ordered WS1.5Te0.5 (space group P3m1) (uniaxially strained by +2% along [11-20], zero transverse strain) was studied in rVV10, where its total energy per atom referenced to zero strain equals 4.770 meV/atom and its tension-positive uniaxial stress equals 3.654 GPa.
BaPdPt2O6 (space group Cmmm) was studied in GAM, where its average volume per atom equals 13.7 Å³ per atom.
HfW2C2 (space group Immm) (on the lattice of TiW2C2) was studied in DFT-HSE06, where its computed electronic band gap equals 0.00 eV.
Within r²SCAN+SOC, TiTa3V2N6 (space group R32) is found to have a density of states within about 0.4 eV of the Fermi energy of 0.336 states/eV per atom.
Within AM05, WC-type ZrSe (space group P-6m2) is found to have a density of states within about 0.2 eV of the Fermi energy of 0.113 states/eV per atom.
Within MACE-MPA-0 (machine-learned potential), SrSn2Te3 (space group P-3m1) is found to have a formation energy of -0.76 eV atom⁻¹.
KCa2InCl6 (space group R3) (on the lattice of KCa2InBr6) was studied in DFT-PBEsol, where its lowest zone-center optical phonon frequency (negative if imaginary) equals 12.35 cm⁻¹, its mean high-frequency relative permittivity equals 2.787, its long-wavelength index of refraction (isotropic average) equals 1.669 and its ne − no equals -0.007.
CaZn2TeO6 (space group R3) was studied in DFT-r2SCAN, where its average volume per atom equals 11.8 Å³ per atom.
ordered Mg0.75Hg0.25S (space group P-43m) (at 2 GPa) was studied in DFT (LDA), where its computed electronic band gap equals 1.86 eV.
Within HISS, BaYCuS3 (space group Cmcm) is found to have a computed electronic band gap of 2.55 eV.
Within N12, ordered Cd0.8Zn0.2Se (space group I-4m2) is found to have an average volume per atom of 27.2 Å³ per atom.
Within HISS, Rb2IBrF2 (space group Cmcm) is found to have a bulk modulus of 16 GPa.
Within vdW-DF2, gallium tantalate (GaTaO4) (space group Cmmm) (remark: without LO-TO splitting) is found to have a top zone-centre optical mode of 770 cm⁻¹.
wurtzite silicon carbide (initialized in the wurtzite phase) was studied in DFT (LDA), where its energy relative to the P63mc phase equals 3.52 meV/atom.
Within mBJ, Sc2InGaN4 (space group P2/m) is found to have a computed minimum direct energy gap of 2.751 eV.
Within mBEEF, La2PdPt (space group Amm2) is found to have a density of states within about 0.2 eV of the Fermi energy of 0.753 states/eV per atom and an average Fermi velocity of 5.045 10⁵ m/s.
TiRh4Zn2Mg (space group P4/mmm) was studied in DFT-PBEsol, where its density of states within about 0.2 eV of the Fermi energy equals 0.378 states/eV per atom, its isotropic shear modulus μ (Hill approximation) equals 81.27 GPa, its Hill-averaged Young's modulus equals 212.6 GPa, its C11 equals 308.6 GPa, its C12 equals 107.9 GPa and its C13 equals 145.2 GPa.
Within BLYP, LaAuPd2 (space group R3m) (remark: doubtful: it includes the strain energy of another functional's geometry) is found to have a formation energy of -0.68 eV atom⁻¹.
Within vdW-DF3-opt1, Sn2Pb3Si3 (space group R3m) (remark: doubtful: it includes the strain energy of another functional's geometry) is found to have a formation energy of 0.27 eV atom⁻¹.
Within HISS, TiGe (space group P63/mmc) is found to have an average volume per atom of 17.6 Å³ per atom.
Within PET-OMat-S (machine-learned potential), InGa3AlSb5 (space group R3m) ((0001) biaxial strain, ε = +2%) (remark: without LO-TO splitting) is found to have a top zone-centre optical mode of 304 cm⁻¹.
Within DFT-PBEsol, Lu2ZrN3 (space group P-3m1) is found to have a density of states within about 0.4 eV of the Fermi energy of 0.178 states/eV per atom and a highest phonon frequency at q = 0 for the cell used in the calculation of 574.4 cm⁻¹.
Within DFT-HSE06, ordered Sr0.75Ca0.25Br2 (space group I4/mmm) (uniaxial strain ∥ [001]: -1.5%) is found to have a cell parameter a of 7.369 Å, a cell parameter along the c axis of 14.47 Å, a ρ_calc of 3.981 g cm⁻³, an avg. NN distance rNN of 3.139 Å, a shortest Br–neighbor distance in the first coordination shell of 3.122 Å and a longest Br–neighbour distance in the first coordination sphere of 3.746 Å.
Within DFT (LDA), Rb2NaAgTiSe4 (space group C222) is found to have a formation energy of -1.05 eV atom⁻¹.